Computed values

Task: estimate the PBEsol result for palladium on the copper site (Pd_Cu) in YbCuSb (#194) (1 out of 8).
Answer: ΔE_sub -0.9 eV

Q: What does LDA give for indium on the copper site (In_Cu) in Pt2CuAl (#123) (25% In doping)?
A: The mean density of states in a window of roughly ±0.4 eV centred on E_F is 0.235 states/eV per atom.

Q: What does r²SCAN give for Cs2K2SnGeF12 (#5)?
A: The D_calc is 3.234 g/cc, the average nearest-neighbor distance ⟨d_NN⟩ is 2.097 Å, the length of lattice vector a is 13.04 Å, the b-axis lattice constant is 10.90 Å, the c-axis lattice parameter is 6.292 Å and the conventional unit-cell parameter β is 118.8 degrees.

Q: What does LDA give for CoAs2O6 (#162) (remark: not the ground state)?
A: The net magnetic moment μ is 0.3 μB per atom.

Task: estimate the PBEsol result for a neutral interstitial carbon atom (C_i) in LaPt2ZnSi (#129) (30-atom cell, chemical potentials of the pure elements).
Answer: E_f 1.7 eV

Q: What does r²SCAN give for Fe2CoPt (#119)?
A: The formation energy is -0.2 eV per atom.

Task: estimate the PBEsol result for Sc2NiAs (010) (#38) (thickness t = 5.5 Å).
Answer: specific surface energy 1.8 J/m2

Task: estimate the r²SCAN result for full-Heusler TiFe2Si (110) (thickness t = 4.0 Å) (remark: doubtful).
Answer: net magnetic moment μ 0.5 μB per atom

Experiment gives CoSe2 (phase not stated) a band gap of 0 eV (a metal, no gap).
Q: What does v2-sregTM give for CoSe2 (#227)?
A: The calculated band gap is 0.0 eV.

Task: estimate the PBEsol result for Mn3P (001) (#63) (thickness t = 8.6 Å) (remark: not the ground state; doubtful).
Answer: WF 4.5 eV

Q: What does WC give for yttrium on the tantalum site (Y_Ta) in Ta2N (#162) (1 out of 18)?
A: The mean density of states in a window of roughly ±0.4 eV centred on E_F is 0.309 states/eV per atom.

Task: estimate the r2SCAN+SOC result for the (110) surface of In6HgTe4 (P-1) (12.1 Å film).
Answer: mean density of states in a window of roughly ±0.2 eV centred on E_F 0.241 states/eV per atom

Q: What does r2SCAN+D3(BJ) give for neutral tungsten on the hafnium site (W_Hf) in Hf2WIrO8 (#65) (24-atom cell, chemical potentials of the pure elements)?
A: The E_f is 5.6 eV.

Q: What does PBEsol give for Mo substituting for Ti (14-fold site) in Ti3SiC (Cmcm) (1 in 18)?
A: The mean density of states in a window of roughly ±0.4 eV centred on E_F is 0.578 states/eV per atom.

Task: estimate the MEAM (force field) result for the (100) surface of TiV3 (P4/nmm) (7.5 Å film).
Answer: specific surface energy 2.8 J/m2

Task: estimate the optB88-vdW result for a thin film exposing the (001) face of WAl (slab thickness ca. 12 Å, Miller indices {100} in the underlying cubic lattice, Cu substitution at the outermost Al positions).
Answer: mean density of states in a window of roughly ±0.2 eV centred on E_F 1.049 states/eV per atom